With G₀W₀@r2SCAN, we obtain for antifluorite potassium monoxide [#225] a computed smallest direct gap from G0W0 with spin-orbit coupling of 4.24 eV and a computed offset of the smallest direct gap above the band gap in G0W0 with SOC of 0.49 eV.
Calculations on sodium lithium zirconium oxide (Na3LiZr2O6) [#12] with G₀W₀@r2SCAN (with r2SCAN's spin-orbit coupling added) yield a computed smallest direct gap from G0W0 with spin-orbit coupling of 7.04 eV and a computed offset of the smallest direct gap above the band gap in G0W0 with SOC of 0.04 eV.
Calculations on Sb3(AsN2)(N3)8 [#2] with G₀W₀@r2SCAN (with r2SCAN's spin-orbit coupling added) yield a computed smallest direct gap from G0W0 with spin-orbit coupling of 2.97 eV and a computed offset of the smallest direct gap above the band gap in G0W0 with SOC of 0.00 eV.
Calculations on Li2(NH3)2AsH [#5] with G₀W₀@r2SCAN (with r2SCAN's spin-orbit coupling added) yield a computed smallest direct gap from G0W0 with spin-orbit coupling of 3.74 eV and a computed offset of the smallest direct gap above the band gap in G0W0 with SOC of 0.04 eV.
With G₀W₀@r2SCAN (with r2SCAN's spin-orbit coupling added), we obtain for Y5TaWO12 [C2] a computed smallest direct gap from G0W0 with spin-orbit coupling of 2.99 eV and a computed offset of the smallest direct gap above the band gap in G0W0 with SOC of 0.18 eV.
With G₀W₀@r2SCAN (with r2SCAN's spin-orbit coupling added), we obtain for Bi2O3 (bismuth trioxide) [#227] a computed smallest direct gap from G0W0 with spin-orbit coupling of 3.96 eV and a computed offset of the smallest direct gap above the band gap in G0W0 with SOC of 0.07 eV.
Calculations on Na2HgTe [Fm-3m] with G₀W₀@r2SCAN (with r2SCAN's spin-orbit coupling added) yield a computed smallest direct gap from G0W0 with spin-orbit coupling of 1.54 eV and a computed offset of the smallest direct gap above the band gap in G0W0 with SOC of 0.00 eV.
With G₀W₀@r2SCAN (with r2SCAN's spin-orbit coupling added), we obtain for PbAu2O4 [I41/a] a computed smallest direct gap from G0W0 with spin-orbit coupling of 2.07 eV and a computed offset of the smallest direct gap above the band gap in G0W0 with SOC of 0.41 eV.
Calculations on Sc2GaAlTe6 [Pmn21] with G₀W₀@r2SCAN (with r2SCAN's spin-orbit coupling added) yield a computed smallest direct gap from G0W0 with spin-orbit coupling of 1.65 eV and a computed offset of the smallest direct gap above the band gap in G0W0 with SOC of 0.00 eV.
With G₀W₀@r2SCAN (with r2SCAN's spin-orbit coupling added), we obtain for Zn2(NH3)Se2 [#31] a computed smallest direct gap from G0W0 with spin-orbit coupling of 3.14 eV and a computed offset of the smallest direct gap above the band gap in G0W0 with SOC of 0.00 eV.
Calculations on SrAgTeF [P4/nmm] with G₀W₀@r2SCAN (with r2SCAN's spin-orbit coupling added) yield a computed smallest direct gap from G0W0 with spin-orbit coupling of 2.45 eV and a computed offset of the smallest direct gap above the band gap in G0W0 with SOC of 0.00 eV.
With G₀W₀@r2SCAN (with r2SCAN's spin-orbit coupling added), we obtain for BaHf(BO3)2 [R-3] a computed smallest direct gap from G0W0 with spin-orbit coupling of 7.74 eV and a computed offset of the smallest direct gap above the band gap in G0W0 with SOC of 0.02 eV.
With G₀W₀@r2SCAN (with r2SCAN's spin-orbit coupling added), we obtain for cesium thallium iodide (CsTlI4) [#14] a computed smallest direct gap from G0W0 with spin-orbit coupling of 2.66 eV and a computed offset of the smallest direct gap above the band gap in G0W0 with SOC of 0.04 eV.
With G₀W₀@r2SCAN (with r2SCAN's spin-orbit coupling added), we obtain for zinc beryllium selenide (ZnBe4Se5) [#4] a computed smallest direct gap from G0W0 with spin-orbit coupling of 4.89 eV and a computed offset of the smallest direct gap above the band gap in G0W0 with SOC of 0.37 eV.
With G₀W₀@r2SCAN, we obtain for BeSiB2N4 [#31] a computed smallest direct gap from G0W0 with spin-orbit coupling of 7.41 eV and a computed offset of the smallest direct gap above the band gap in G0W0 with SOC of 0.49 eV.
Calculations on Li3Zn2Be2Al3S10 [I-42d] with G₀W₀@r2SCAN (with r2SCAN's spin-orbit coupling added) yield a computed smallest direct gap from G0W0 with spin-orbit coupling of 5.14 eV and a computed offset of the smallest direct gap above the band gap in G0W0 with SOC of 0.00 eV.
With G₀W₀@r2SCAN (with r2SCAN's spin-orbit coupling added), we obtain for YAl3C3 [P63/mmc] a computed smallest direct gap from G0W0 with spin-orbit coupling of 1.72 eV and a computed offset of the smallest direct gap above the band gap in G0W0 with SOC of 1.05 eV.
Calculations on lithium indium nitride (Li6InN3) [#2] with G₀W₀@r2SCAN (with r2SCAN's spin-orbit coupling added) yield a computed smallest direct gap from G0W0 with spin-orbit coupling of 2.84 eV and a computed offset of the smallest direct gap above the band gap in G0W0 with SOC of 0.00 eV.
Calculations on BeSiN2 (beryllium silicon nitride) [#26] with G₀W₀@r2SCAN yield a computed smallest direct gap from G0W0 with spin-orbit coupling of 7.85 eV and a computed offset of the smallest direct gap above the band gap in G0W0 with SOC of 0.60 eV.
Calculations on sodium aluminum telluride (NaAlTe2) [#146] with G₀W₀@r2SCAN (with r2SCAN's spin-orbit coupling added) yield a computed smallest direct gap from G0W0 with spin-orbit coupling of 3.54 eV and a computed offset of the smallest direct gap above the band gap in G0W0 with SOC of 0.00 eV.
With G₀W₀@r2SCAN (with r2SCAN's spin-orbit coupling added), we obtain for Zn2As2O7 (zinc pyroarsenate) [#15] a computed smallest direct gap from G0W0 with spin-orbit coupling of 5.08 eV and a computed offset of the smallest direct gap above the band gap in G0W0 with SOC of 0.00 eV.
With G₀W₀@r2SCAN (with r2SCAN's spin-orbit coupling added), we obtain for orthorhombic perovskite lanthanum indium oxide a computed smallest direct gap from G0W0 with spin-orbit coupling of 4.69 eV and a computed offset of the smallest direct gap above the band gap in G0W0 with SOC of 0.00 eV.
With G₀W₀@r2SCAN (with r2SCAN's spin-orbit coupling added), we obtain for Ag2HgGeTe2S2 [#5] a computed smallest direct gap from G0W0 with spin-orbit coupling of 0.74 eV and a computed offset of the smallest direct gap above the band gap in G0W0 with SOC of 0.00 eV.
With G₀W₀@r2SCAN (with r2SCAN's spin-orbit coupling added), we obtain for TlSc3(BO3)4 [#155] a computed smallest direct gap from G0W0 with spin-orbit coupling of 3.54 eV and a computed offset of the smallest direct gap above the band gap in G0W0 with SOC of 0.04 eV.
With G₀W₀@r2SCAN (with r2SCAN's spin-orbit coupling added), we obtain for As2S3 (diarsenic trisulfide) [#185] a computed smallest direct gap from G0W0 with spin-orbit coupling of 3.08 eV and a computed offset of the smallest direct gap above the band gap in G0W0 with SOC of 0.40 eV.
With G₀W₀@r2SCAN (with r2SCAN's spin-orbit coupling added), we obtain for gallium hafnium selenide (GaHfSe3) [#148] a computed smallest direct gap from G0W0 with spin-orbit coupling of 1.52 eV and a computed offset of the smallest direct gap above the band gap in G0W0 with SOC of 0.25 eV.
With G₀W₀@r2SCAN (with r2SCAN's spin-orbit coupling added), we obtain for CdZnSeS [#17] a computed smallest direct gap from G0W0 with spin-orbit coupling of 2.30 eV and a computed offset of the smallest direct gap above the band gap in G0W0 with SOC of 0.00 eV.
With G₀W₀@r2SCAN (with r2SCAN's spin-orbit coupling added), we obtain for Ba3MgCdSb2Te2 [#160] a computed smallest direct gap from G0W0 with spin-orbit coupling of 1.31 eV and a computed offset of the smallest direct gap above the band gap in G0W0 with SOC of 0.00 eV.
Calculations on Be2GaAlSbAsTe2 [#4] with G₀W₀@r2SCAN (with r2SCAN's spin-orbit coupling added) yield a computed smallest direct gap from G0W0 with spin-orbit coupling of 2.10 eV and a computed offset of the smallest direct gap above the band gap in G0W0 with SOC of 0.00 eV.
Calculations on zirconium tin oxide (ZrSnO3) [#148] with G₀W₀@r2SCAN (with r2SCAN's spin-orbit coupling added) yield a computed smallest direct gap from G0W0 with spin-orbit coupling of 4.55 eV and a computed offset of the smallest direct gap above the band gap in G0W0 with SOC of 0.89 eV.
Calculations on HgAl2SiAs4 [I-42m] with G₀W₀@r2SCAN (with r2SCAN's spin-orbit coupling added) yield a computed smallest direct gap from G0W0 with spin-orbit coupling of 1.94 eV and a computed offset of the smallest direct gap above the band gap in G0W0 with SOC of 0.00 eV.
Calculations on AsO2 (arsenic dioxide) [#15] with G₀W₀@r2SCAN (with r2SCAN's spin-orbit coupling added) yield a computed smallest direct gap from G0W0 with spin-orbit coupling of 4.31 eV and a computed offset of the smallest direct gap above the band gap in G0W0 with SOC of 0.09 eV.